| Crystal | Theory | Remark | Result |
|---|---|---|---|
| reaction CCC* → C2* + C* on Si-terminated ZrSi2(021) (axes c < a < b) | optB88-vdW//rev-vdW-DF2 | the same calculation in rev-vdW-DF2 missed its lab check; the surface itself rearranges | activation barrier from the adsorbed reactant 1.35 eV |
| CH₂CHCHCH(ads) → CHCHCHCH(ads) + H(ads) on hexagonal MoSi₂(101̄1) (Si termination) | r2SCAN+rVV10//rev-vdW-DF2 | the same calculation in rev-vdW-DF2 missed its lab check; the barrier may be far too high, as the path may not begin at the reactant's lowest pose | activation barrier from the adsorbed reactant 0.78 eV |
| H-transfer step from adsorbed CH₂C(O)CHC(CH)O to the Co(0001) surface, CH₂C(O)CHC(CH)O* → CH₂C(O)CHC(C)O* + H* | rev-vdW-DF2 | this method missed its lab check | activation barrier from the adsorbed reactant 0.61 eV |
| the reaction CH2CH2CH2C* → CHCH2CH2C* + H* on Ir(211) | RPBE//rev-vdW-DF2 | - | activation barrier from the adsorbed reactant 0.46 eV |
| H-transfer step from adsorbed CH₃CH(C)NCHC to the Ni(111) surface, CH₃CH(C)NCHC* → CH₃C(C)NCHC* + H* | optB88-vdW//rev-vdW-DF2 | the same calculation in rev-vdW-DF2 missed its lab check | activation barrier from the adsorbed reactant 0.62 eV |
| the reaction CH3C(CH2)(CH3)NH2* → CH3C(CH)(CH3)NH2* + H* on Cu(111) | r2SCAN+rVV10//rev-vdW-DF2 | the same calculation in rev-vdW-DF2 missed its lab check | activation barrier from the adsorbed reactant 1.08 eV |
| CH₂NH₂(ads) → CH₂NH(ads) + H(ads) on CoSi₂(110) with mixed Co/Si termination | RPBE//rev-vdW-DF2 | - | activation barrier from the adsorbed reactant 0.86 eV |
| Cl-transfer step from adsorbed SiH₃Cl to the Mo(110) surface, SiH₃Cl* → SiH₃* + Cl* | rev-vdW-DF2 | this method missed its lab check; it probably has a faster way to split; the saddle is mainly another motion than the bond's breaking | activation barrier from the adsorbed reactant 0.38 eV; energy of the transition state relative to the gas-phase reactant -2.14 eV |
| C₂H₅* → CH₃* + CH₂* on the Ni/Si-terminated NiSi(010) surface (b < a < c) | r2SCAN+rVV10//rev-vdW-DF2 | the same calculation in rev-vdW-DF2 missed its lab check | activation barrier from the adsorbed reactant 2.24 eV |
| H-transfer step from adsorbed CH₃CH₂C to the Ru(101̄1) surface, CH₃CH₂C* → CH₃CHC* + H* | optB88-vdW//rev-vdW-DF2 | the same calculation in rev-vdW-DF2 missed its lab check | activation barrier from the adsorbed reactant 0.59 eV |
| H atom transfer from adsorbed CH₃NH to the Si-terminated NbSi₂(101̄2) surface, leaving CH₂NH* | rev-vdW-DF2 | this method missed its lab check | activation barrier from the adsorbed reactant 1.36 eV |
| surface decomposition of CHCCHC* to CHCCC* + H* on the Al termination of θ-CuAl₂(001) | optB88-vdW//rev-vdW-DF2 | the same calculation in rev-vdW-DF2 missed its lab check; the surface itself rearranges | activation barrier from the adsorbed reactant 1.18 eV |